1. ordered Hf0.5Zr0.5SiO4 (P-42m): r²SCAN median energy of optical transitions 9.806 eV
2. Al3As2GaNP (Cm): r²SCAN median energy of optical transitions 5.075 eV
3. 2H-tungsten telluride (P63/mmc), at 1 GPa: HSE06+BSE median energy of optical transitions 3.314 eV
4. barium fluorozirconate (Fm-3m), -1.5% biaxial strain in the (110) plane: GGA-PBEsol median energy of optical transitions 11.63 eV, E_strain 2.925 meV/atom, average of the two in-plane principal stresses (tension taken as positive) -1.093 GPa
5. ordered Si0.5Ge0.5 (P-4m2): r²SCAN median energy of optical transitions 3.978 eV
6. S5SeTiZr2 (Cm): MVS median energy of optical transitions 3.515 eV
7. C2N4Si (Pn-3m), +3.6% biaxial strain in the (111) plane: G0W0+BSE (remark: doubtful: the result may have an error that comes from the set-up or the analysis) median energy of optical transitions 8.170 eV
8. LiCu3ZrTe4 (P-43m), +1.2% shear strain between [001] and [110]: GGA-PBEsol median energy of optical transitions 3.676 eV, E_strain 0.164 meV/atom, shearing stress (τ) 0.172 GPa
9. CaO3Sb (R-3), +4.5% shear strain between [11-20] and [0001]: LAK median energy of optical transitions 6.834 eV, E_strain 4.638 meV/atom, shearing stress (τ) 2.316 GPa
10. NaCl-type magnesium telluride, +1% uniaxial strain along [001]: HSE06+BSE median energy of optical transitions 4.251 eV
11. H6NiSr (R-3m): r2SCAN+rVV10 median energy of optical transitions 5.333 eV
12. AgGaO8SSe (C2/m), C2/m order with 100% unlike pairs: r²SCAN median energy of optical transitions 10.55 eV, E − E(Cm ordering) -2.176 meV/atom